DFT results

| crystal | space group | system | functional | remark | highest phonon wavenumber at q = 0 (without LO–TO splitting) [1/cm] |
|---|---|---|---|---|---|
| triclinic CH2N4 | P1 | at 4 GPa | rVV10 | without LO-TO splitting | 3269 |
| TiSnPtS6 | P3m1 | - | r2SCAN+D3(BJ) | without LO-TO splitting | 381 |
| monoclinic Y4O4I3Br | Cm | - | SevenNet-0+D3(BJ) (machine-learned potential) | without LO-TO splitting | 485 |
| trigonal LaAl2Si2 | P-3m1 | +2% biaxial strain in the (0001) plane | PET-MAD-S 1.6 (machine-learned potential) | without LO-TO splitting | 339 |
| rhombohedral cadmium carbodiimide | R-3m | +1% biaxial strain in the (0001) plane | r2SCAN+D3(BJ)-ATM | without LO-TO splitting | 2039 |
| tetragonal TbRu2B2 | I4/mmm | - | r2SCAN meta-GGA | without LO-TO splitting | 580 |
| trigonal In2AlAsSb2 | P3m1 | - | PET-OMat-S (machine-learned potential) | without LO-TO splitting | 329 |
| tetragonal LaCuAl2Ga | I4mm | -1.5% biaxial strain in the (001) plane | MACE-MPA-0 (machine-learned potential) | without LO-TO splitting | 283 |
| trigonal VMoN2 | P312 | - | PET-OMat-S (machine-learned potential) | without LO-TO splitting | 612 |
| MnZnSn | P4/nmm | on the lattice of MnZnGe | r2SCAN meta-GGA | without LO-TO splitting | 277 |
| MgCdS2 | I-42d | - | r2SCAN meta-GGA | without LO-TO splitting | 350 |
| cubic Rh2CuGa | Fm-3m | - | DFT (PBEsol) | without LO-TO splitting | 238 |
| tetragonal Y2ZrInN | P4/mmm | - | DFT (PBEsol) | without LO-TO splitting | 474 |
| monoclinic Nb5Hf | C2/m | - | PET-OMat-S (machine-learned potential) | without LO-TO splitting | 190 |
| rhombohedral Pb3CdS2Se2 | R3m | -4.5% uniaxial strain along [11-20], other dimensions held | r2SCAN meta-GGA | without LO-TO splitting | 252 |
| orthorhombic CdSbP | I212121 | - | SevenNet-l3i5 (machine-learned potential) | without LO-TO splitting | 308 |
| tetragonal LaPt2As2 | I4/mmm | - | PET-OMAD-S (machine-learned potential) | without LO-TO splitting | 217 |
| tetragonal Sc2HfNbGe2 | P-4m2 | - | DFT (PBEsol) | without LO-TO splitting | 249 |
| tetragonal Li7O2I3 | I4/mmm | - | r2SCAN+D4 | without LO-TO splitting | 604 |
| rhombohedral HgBe4SSe4 | R3m | - | r2SCAN meta-GGA | without LO-TO splitting | 616 |
| cubic Ni3Pb | Pm-3m | - | HISS | without LO-TO splitting | 235 |
| tetragonal ordered Cd0.75Zn0.25Pt | I4/mmm | - | PET-OMAD-S (machine-learned potential) | without LO-TO splitting | 193 |
| rhombohedral CsScSe2 | R-3m | - | DFT (PBEsol) | without LO-TO splitting | 266 |
| AuAg2Zn | I4/mmm | - | PET-OMAD-S (machine-learned potential) | without LO-TO splitting | 165 |